Simulation summary

1. gas-phase reaction between Ga(C₂H₅)₃ and atomic O yielding Ga(CH₃CH)(C₂H₅)₂ and OH by abstraction: ωB97M-V//ωB97X-D3(BJ) Eckart transmission coefficient for the highest-energy transition state at 100 °C 1, Eckart transmission coefficient for the highest-energy transition state at 200 °C 1, Eckart transmission coefficient for the highest-energy transition state at 300 °C 1, Eckart transmission coefficient for the highest-energy transition state at 400 °C 1
2. hydroxylated α-quartz SiO₂(10-10) with 7.6 vicinal silanols nm⁻², etch step (*O)2SiF2 + HF(g) → (*O)SiF3 + *OH (HF breaking the Si-O back bond; once the site has reacted with 1 HF), 1.31 nm² cell: transition-state theory on HSE06-D3(BJ)//r2SCAN+rVV10 (remark: r2SCAN+rVV10 missed its lab check on barriers) log10 reaction rate (s⁻¹ per free site, from gas, 1 Torr, 250 °C) -6.7, log10 reaction rate (s⁻¹ per free site, from gas, 1 Torr, 600 °C) -3.0, log10 of the rate constant in s⁻¹ for passage from the adsorbed state through the TS at 25 °C -14.5, log10 of the rate constant in s⁻¹ for passage from the adsorbed state through the TS at 250 °C -3.0, log10 of the rate constant in s⁻¹ for passage from the adsorbed state through the TS at 600 °C 3.2
3. NiClI···AlClI₂ product complex formed by gas-phase ligand exchange between NiCl₂ and AlI₃, triplet: ωB97X-V Al-Cl bond distance (bond that forms during the reaction) 2.20 Å, bond order (Mayer) of the Al–Cl bond formed on going from reactants to products 0.84
4. HfZrO4 (space group Pc), La on Zr's site next to a vacancy of O, an ordered alloy, in its lowest form at each charge: DD-r2SCAN (remark: not checked against measurements) lowest principal value of the elastic dipole tensor for q = +1, E_F = E_VBM (positive = expansive) 7.3 eV, intermediate principal value of the elastic dipole tensor (positive = expansive) for charge state +1, Fermi level at the VBM 12.0 eV, maximum principal elastic dipole, charge +1, E_F − E_VBM = 0 (positive for expansion) 13.0 eV
5. gas-phase reaction SiH₂Cl₂ + CH₃C(O)OH → SiH₂ClOC(CH₃)(O) + HCl: transition-state theory with Eckart tunneling on PW6B95-D3(BJ)//ωB97X-D3(BJ) (remark: the same calculation in ωB97M-V missed its lab check on rates) log10 of the high-pressure-limit rate constant (cm³ molecule⁻¹ s⁻¹) at 100 °C -22.2, log10 of the high-pressure-limit rate constant (cm³ molecule⁻¹ s⁻¹) at 200 °C -20.7, log10 of the high-pressure-limit rate constant (cm³ molecule⁻¹ s⁻¹) at 300 °C -19.7, log10 of the high-pressure-limit rate constant (cm³ molecule⁻¹ s⁻¹) at 400 °C -19.0
6. WH₄Cl₂···AlH₂Cl product complex formed by gas-phase ligand exchange between WH₃Cl₃ and AlH₃, singlet: ωB97X-D3(BJ) W-Cl internuclear distance for the bond broken in going from reactants to products 4.14 Å, Mayer bond order of the reaction's scissile W–Cl bond 0.00, Al-H internuclear distance for the bond broken in going from reactants to products 3.07 Å, Mayer bond order of the reaction's scissile Al–H bond 0.00, W-H bond distance (bond that forms during the reaction) 1.67 Å, bond order (Mayer) of the W–H bond formed on going from reactants to products 0.91
7. vapor-phase ligand metathesis of YCl₃ with SiH(CH₃)₃ giving YHCl₂ and SiCl(CH₃)₃: collision-limit rate theory on ωB97M-V//ωB97X-D3(BJ) (remark: not checked against measurements; no saddle was found, and the real rate may be far lower) base-10 logarithm of an upper bound on the probability of reaction per collision (100 °C, high-pressure limit) -15.1, base-10 logarithm of an upper bound on the probability of reaction per collision (200 °C, high-pressure limit) -11.7, base-10 logarithm of an upper bound on the probability of reaction per collision (300 °C, high-pressure limit) -9.5, base-10 logarithm of an upper bound on the probability of reaction per collision (400 °C, high-pressure limit) -7.9
8. zircon-type ZrSiO₄, nitrogen substituting for oxygen (N_O), net spin 2 μB at charge +3 and 1 μB at charge +2, in a metastable form at charge +2: hybrid DFT (HSE06) (remark: one charge is never the lowest (negative U); the same atoms are lower as another defect; such values missed their lab check) Franck–Condon relaxation energy in charge state +3 after a vertical transition from charge state +2 1.58 eV, Huang–Rhys factor in charge state +3, starting from the geometry of charge state +2 50, effective vibrational energy ħΩ of the charge +3 state along the +3/+2 configuration coordinate 27 meV, Franck–Condon relaxation energy in charge state +2 after a vertical transition from charge state +3 1.89 eV, Huang–Rhys factor in charge state +2, starting from the geometry of charge state +3 42, effective vibrational energy ħΩ of the charge +2 state along the +3/+2 configuration coordinate 41 meV
9. bare θ-TaN(0001), ending in Ta, ordered monolayer of the phosphonic acid C6H7O3P (R-PO(OH)2 → RPO3H* + ½ H2, R = phenyl), 3.36 molecules per nm², 1 per cell: rev-vdW-DF2 (remark: this kind of calculation missed its lab check; such tilts were far too large; a packing that reacted further is lower, so the layer may not last) tilt angle of the tails relative to the surface normal 1 °
10. non-crystalline In–Ga–Zn oxide with [In]:[Ga]:[Zn] = 1:4:1, Ga atom (bonded to 4 O; 3.08 Å from the defect) at an O vacancy with one H 2.0 Å away (charge -1; as H on metal; the missing O was bonded to 1 In and 2 Ga; the metals nearest to the vacant site are Ga at 1.5 Å, In at 1.6 Å, Ga at 2.3 Å, Ga at 3.3 Å and Zn at 3.6 Å): DFT (r2SCAN) (remark: such values missed their lab check; a learned potential made the glass; metals trap two of the electrons, and in HSE06 such forms are almost never as stable as charge +1) ⁷¹Ga NMR quadrupolar coupling parameter C_Q 19.9 MHz, electric field gradient asymmetry parameter 0.39
11. HCHO* → HCO* + H* on Mo(110) precovered with 12.5 CO/nm², 1.12 nm² cell: rev-vdW-DF2 (remark: this method missed its lab check on clean surfaces' barriers; the barrier may be too high, as the path starts above the reactants' lowest state) transition-state energy relative to the adsorbed reactant 0.58 eV, reverse reaction barrier with respect to separately adsorbed products 0.91 eV, E_TS(covered) − E_TS(clean), both relative to the gas phase 1.55 eV
12. amorphous GeSe2, reaction Ge-Se + HF → Ge-F + H-Se of one molecule with one Ge-Se bond, at one 2.44 Å bond picked for a low transition state, with the attacked Ge bonded to 2 Se, and the leaving Se to 2 Ge at an angle of 94° to the bond: r2SCAN on r2SCAN+rVV10 geometries (remark: the same calculation in r2SCAN+rVV10 missed its lab check on reaction energies; a learned potential made the glass; the attacked bond doesn't fully break) ΔE_rxn (vs. free molecule + empty glass, negative = favourable) 0.18 eV
13. a 2-atom Zn cluster on Co(0001), lowest flat-lying form: RPBE r_min(Zn-Zn) within the cluster 2.83 Å, shortest distance to a surface Co atom 2.48 Å, Q_Bader of the cluster 0.26 e, total Hirshfeld spin moment of the cluster 0.0 μ_B, adhesion energy relative to the free cluster frozen in its supported geometry (positive = bound) 1.93 eV
14. gaseous RhH(PH2)Cl3: PBE0-D3(BJ)//ωB97X-D3(BJ) (remark: a ground state's spin is unsure; a species has a lower, rearranged form) triplet energy relative to the singlet state -8.0 kJ/mol
15. bare tetragonal SrTiO3(001), SrO-ended, ordered monolayer of the carboxylic acid C11H5F17O2 (R-COOH → RCOO* + H*, R = 1H,1H,2H,2H-perfluorodecyl, H* on a surface anion), 3.3 molecules per nm², 1 per cell: rev-vdW-DF2 (remark: this kind of calculation missed its lab check; such tilts were far too large) tilt angle of the tails relative to the surface normal 40 °
16. melt-quenched amorphous InGaZnO₄ (quench rate 270 K/ps), O atom (bonded to 2 Ga and 1 Zn; 3.01 Å from the defect) at an O vacancy with one H 4.0 Å away (charge -1; as H on metal; the missing O was bonded to 2 In and 1 Ga; the metals nearest to the vacant site are Zn at 1.7 Å, In at 2.0 Å, In at 2.5 Å, Zn at 3.0 Å and Ga at 3.5 Å): HSE06 on r2SCAN geometries (remark: such values missed their lab check; a learned potential made the glass; it may ionize in a larger cell; metals trap two of the electrons, and in HSE06 such forms are almost never as stable as charge +1; the sign means little, as η is near 1) nuclear quadrupole coupling constant C_Q of ¹⁷O 3.24 MHz